ordered GaP0.5Sb0.5(11-20) (P3m1, #156), film thickness 6.1 Å / r2SCAN / ionisation energy: 5.24 eV
Mg2ZnO3 (C2/m, #12) / MACE-MPA-0 (machine-learned potential) / heat of formation: -2.37 eV per atom
IrGa3 (P42/mnm), (100) surface, 16.2 Å film / RPBE / vacuum work function: 4.36 eV
HFeSe2(100) (Pnma, #62), film thickness 6.0 Å / PBEsol (remark: doubtful) / slab thickness between the outermost nuclei: 4.953 Å / shortest interatomic distance: 1.565 Å
Al2O3 (R-3) / PBE / a: 4.850 Å / lattice constant c: 13.56 Å / crystallographic density D_x: 3.677 g/cc / average nearest-neighbour interatomic distance: 1.865 Å / shortest interatomic distance: 1.847 Å; vs observed: Al2O3 (corundum, R-3c): density 4 g/cm³ (ruby)
Al3InGa2As6 (P1, #1) / PBEsol / ΔE_mix vs. Imm2 In2GaAs3 and Imm2 Al2GaAs3: 2.978 meV/atom
hexagonal GaTe, 2D form, 1L / PET-OMAD-S (machine-learned potential) (remark: doubtful: it includes the strain energy of another functional's geometry) / heat of formation: -0.30 eV per atom
RuIr2NiSi8 (Cmmm, #65), substitutional Ga on the Ir site (GaIr), 1 out of 4 / r²SCAN+rVV10 / N(E) within ~0.4 eV of E_F: 0.257 states/eV per atom
TaNbP2 (Cm) / r2SCAN / a: 15.18 Å / length of lattice vector b: 3.330 Å / lattice constant c: 10.00 Å
InGaZnO4 (R3m, #160), neutral antisite Ga on the In sublattice (GaIn), 28-atom supercell / HSE06@PBE / theoretical maximum bandgap in the neighbourhood of the Fermi energy: 2.982 eV / theoretical energy separation between the highest filled and lowest empty states: 2.982 eV; vs observed: undoped InGaZnO4 (phase not stated): band gap 3.4 eV
rock salt RbCl (Fm-3m, #225) / r²SCAN+D3(BJ) (remark: doubtful: it includes the strain energy of another functional's geometry) / heat of formation: -2.28 eV per atom; vs observed: formation enthalpy -430.86 kJ/mol (298 K)
CSi3 (R3m), (11-20) surface, 6.7 Å film / WC / vacuum work function: 4.70 eV
BeCoNiGe(110) (F-43m, #216), film thickness 3.9 Å / PBE (remark: doubtful: it includes the strain energy of another functional's geometry) / γ_surf: 1.42 J m⁻²
Ga4PAs3 (R3m), (11-20) surface, 6.0 Å film / PBEsol (remark: doubtful: it includes the strain energy of another functional's geometry) / γ_surf: 0.78 J m⁻²
ordered Mg0.5Zn0.5Br2 (P2/m, #10) / PBE+D3(BJ) / lowest optical-branch frequency at the BZ center (negative for an imaginary mode): 69.29 cm^-1
GeSiN2O (Cm, #8) / PBE+D3(BJ) / theoretical bandgap: 3.54 eV
BiSc3Se2Te3S, sheet / revTPSS (remark: doubtful) / electron affinity χ: 5.03 eV
Sr2CuO4(001) (I4/mmm, #139), film thickness 6.1 Å / r2SCAN / N(E) within ~0.2 eV of E_F: 0.448 states/eV per atom
HfPtSi (F-43m, #216), substitutional Co on the Pt site (CoPt), with 12.5% cobalt / PBE / a: 6.070 Å / average nearest-neighbor distance at the 8-coordinate dopant site: 2.528 Å / volumetric strain based on volume per atom: -1.692 %
YSc2N3(010) (C2/m, #12), film thickness 14.8 Å / PBE (remark: doubtful: the gap is so narrow that the bands may be crossed or inverted) / theoretical direct gap E_g,dir: 0.362 eV
InAl2AsSb2 (Cm, #8) / r2SCAN / cell volume per atom: 28.8 A^3/atom
KZn4AsO3 (P-6m2, #187) / SevenNet-0 (machine-learned potential) / heat of formation: -0.99 eV per atom
ZrNi4Zn (F-43m), neutral Zn-on-Ni antisite, 24-atom cell / PBEsol / N(E) within ~0.4 eV of E_F: 0.691 states/eV per atom
MnP (Pnma, #62) / PBE / magnetic moment: 0.68 μB per atom; vs observed: saturation moment per atom 0.6 μB (B31, 2S per Mn from saturation magnetization)